| compound | symmetry | system | method | remark | result |
|---|---|---|---|---|---|
| TiVMoCo | F-43m | (110) surface plane, film 6.3 angstroms in thickness | r²SCAN | - | work function 4.58 eV |
| CaPtGa2 | Cmcm | (010) surface plane, film 10.1 angstroms in thickness | r2SCAN+SOC | - | density of states within about 0.2 eV of the Fermi level 0.467 states/eV per atom |
| CrPd14Ga | P4/mmm | neutral Pd vacancy (site 1 of 5), 32-atom cell | GGA-PBEsol | doubtful | net spin moment of the cell 4.559 μB |
| ordered YSc0.75In0.25N2 | P2/m | neutral N vacancy (VN) (site 2 of 4), 32-atom cell, μi = μi(pure element) | vdW-DF-cx | doubtful: it includes the strain energy of another functional's geometry | defect formation energy 4.33 eV |
| hcp Co | P63/mmc | (0001) surface, 13.9 Å film | LDA (VWN) | - | density of states within about 0.2 eV of the Fermi level 0.902 states/eV per atom; spin polarisation near the Fermi level -59.54 %; largest spin moment on one atom 1.694 μB |
| BaCaMg | I4mm | neutral Mg vacancy (VMg), periodic cell with 27 atoms | GGA-PBEsol | - | density of states within about 0.4 eV of the Fermi level 1.155 states/eV per atom |
| MoWRu4Ni4 | Amm2 | - | MS2 | - | density of states within about 0.4 eV of the Fermi level 1.176 states/eV per atom |
| Ba2MgAu | R3m | - | PET-OMat-S (machine-learned potential) | - | bulk modulus 11 GPa |